Computed values

crystal  symmetry  functional  remark  net magnetic moment μ [μB/atom]
Mg2IrH3  P4/mmm  r2SCAN meta-GGA  -  0.00
KLaO2  R-3m  r2SCAN meta-GGA  -  0.00
SnSrSe2  Cc  optB86b-vdW  -  0.00
GaCu2KS3  Ama2  r2SCAN meta-GGA  -  0.00
PtRb2Br4  P4/mmm  rev-vdW-DF2  -  0.00
Zn2BaS3  Pmn21  r2SCAN meta-GGA  -  0.00
NbFe2Ir5  I4/mmm  r2SCAN meta-GGA  -  0.00
LiAlF4  I-4  r2SCAN+rVV10  -  0.00
α-NaOH  Cmcm  rev-vdW-DF2  -  0.00
Lu6B4O22C4  C2/c  r2SCAN meta-GGA  -  0.00
PtPdSi  I-4m2  r2SCAN+rVV10  -  0.00
ZnSr2TeO6  C2/m  HSE06 hybrid DFT  -  0.00
Rb2LiTeI  P4/nmm  r2SCAN meta-GGA  -  0.00
Mg2TeO4F2  C2/m  r2SCAN meta-GGA  -  0.00
Al2RuMn  P4/mmm  r2SCAN meta-GGA  -  0.00
Al2CuKTe4  Ama2  r2SCAN+rVV10  -  0.00
PtGe2  Pnnm  r2SCAN meta-GGA  -  0.00
NaAuF4  I4/mcm  r2SCAN meta-GGA  -  0.00
Al2Th3C  P4132  r2SCAN meta-GGA  -  0.00
NbI2Cl3  Pmmn  r2SCAN+rVV10  -  0.00
KBePO4  Pna21  r2SCAN+rVV10  -  0.00
Li6CaMg2O6  R-3  r2SCAN meta-GGA  -  0.00
PtNiMgLi  F-43m  r2SCAN meta-GGA  -  0.00
HgEr4Pb4Se11  C2/m  r2SCAN meta-GGA  4f moments left out  0.00
AuBr3  P21/c  r2SCAN+rVV10  -  0.00
Ir2GeSi  P21/c  DFT (PBEsol)  -  0.00
ZnRbPO4  P21  r2SCAN+rVV10  -  0.00
AlSbO4  P2/c  HSE06 hybrid DFT  -  0.00
Ba3NbSbAs2O  Pnma  r2SCAN+rVV10  -  0.00
SnMgN2  R-3m  HSE06 hybrid DFT  -  0.00
PbK2H2S3  P1  r2SCAN meta-GGA  -  0.00
Rb2CsSbO3  P213  r2SCAN meta-GGA  -  0.00